Compound	Space group	Functional	Average DOS within approximately ±0.4 eV of the Fermi level [states/eV per atom]
vanadium zinc silicide (V9ZnSi17)	C2	BEEF-vdW	0.464
intermetallic BaSrPt2Al3	Cm	v2-sregTM	0.502